First-principles data

compound & theory & remark & result \\
\hline
C2/m Zn$_{2}$V$_{2}$O$_{7}$ (110) on a P6$_{3}$/mmc BN (0001) substrate & r2SCAN+rVV10 & - & work of separation 0.268 J/m²; shortest distance across 2.66 Å; interface dipole 0.189 eV \\
AlF$_{3}$ (01−12) covered by Pt (111) & r2SCAN+rVV10 & this method failed a lab check: a work of adhesion's change between two substrates & work of separation 0.350 J/m²; work of adhesion (at most twice the metal's surface energy) 0.345 J/m²; contact angle 147 degrees \\
Im-3m Fe (110) on top of Fm-3m K$_{2}$SiF$_{6}$ (110) & r2SCAN+rVV10 with HSE06 band edges & this method failed a lab check: a barrier's change between two metals on one substrate & electron barrier 3.61 eV; hole barrier 6.60 eV \\
I4/mcm V$_{5}$Si$_{3}$ (110) on an I-42m Ag$_{2}$BaGeS$_{4}$ (001) substrate, coincidence cell 2 & r2SCAN+rVV10 & - & shortest distance across 2.29 Å; interface dipole -0.114 eV \\